{"compound": "amorphous InGaZnO4 of low density (5.53 g/cm³)", "system": "In atom (neighbours O at 2.08, 2.09, 2.17, 2.18 and 2.23 Å; nearest metal Ga at 2.96 Å; 4.73 Å from the defect) at an O vacancy holding one H (charge 0; as H on metal; the missing O was bonded to 3 In and 1 Ga; nearest metals In at 1.9 Å, Zn at 2.1 Å, In at 2.3 Å, Ga at 3.0 Å and Ga at 3.5 Å)", "method": "r2SCAN meta-GGA", "remark": "not checked against measurements; a learned potential made the glass; this method's Ga and In couplings were 30 to 70% too small in two measured radicals; the isotropic part lacks core polarization; this form is never the stable one in HSE06", "¹¹⁵In hyperfine tensor average (Axx + Ayy + Azz)/3 [MHz]": 136, "¹¹⁵In hyperfine coupling tensor principal component (smallest in magnitude) [MHz]": 133, "principal hyperfine parameter Aii of ¹¹⁵In (second largest in magnitude) [MHz]": 134, "largest-magnitude principal value of the ¹¹⁵In hyperfine tensor [MHz]": 140}